Simulation summary

At the PBEsol level, anatase-type TiO2 doped with 1 Ti-site In and 1 O-site Cl per 16 formula units (most favorable arrangement found, cell and ions relaxed, space group Pm, axes referred to ideal anatase, a ≤ b) (remark: the same calculation in PBEsol on the r2SCAN+rVV10 structure missed its lab check) shows an ε_∞ along a of 6.67, an ε_∞ along b of 6.40 and a c-axis electronic dielectric constant of 6.10.

At the PBEsol on r2SCAN+rVV10 geometries level, (La + W)-doped rutile TiO2 (16-f.u. cell, Ti sites substituted with 2 La and 1 W) (space group P1, lowest-energy configuration sampled, fully relaxed at zero pressure, a ≤ b in the parent rutile frame) (remark: this method missed its lab check; the rutile cell is partly reconstructed; the rutile cell can't hold a distortion that may lower it) shows an ε_∞ along a of 6.11, an ε_∞ along b of 6.09 and a c-axis electronic dielectric constant of 6.73.

At the PBEsol level, perovskite (CaTiO3)_8 containing 1 Ca-site Na and 1 Ti-site Nb (single quasirandom supercell with P1 symmetry at zero stress, pseudocubic axes a, b, c from shortest to longest) (remark: the same calculation in PBEsol on the r2SCAN+rVV10 structure missed its lab check) shows an ε_∞ along a of 6.12, an ε_∞ along b of 6.08 and a c-axis electronic dielectric constant of 5.99.

At the LDA level, a (111)-oriented BaTiO3/BaSnO3 perovskite superlattice (1 and 1 cation planes in turn, stress-free, space group Fm-3m, pseudocubic axes a ≤ b ≤ c) (remark: the same calculation in PBEsol on the r2SCAN+rVV10 structure missed its lab check) shows an ε_∞ along a of 5.29, an ε_∞ along b of 5.29 and a c-axis electronic dielectric constant of 5.29.